Q: What does DD-RSH-CAM give for Mg-site Mo (Mo_{Mg}) in tetragonal ordered Mg0.5Zn0.5Se (P-4m2) (chemically ordered alloy)?
A: The PL FWHM (300 K, hole capture, initial charge 0) is 0.37 eV.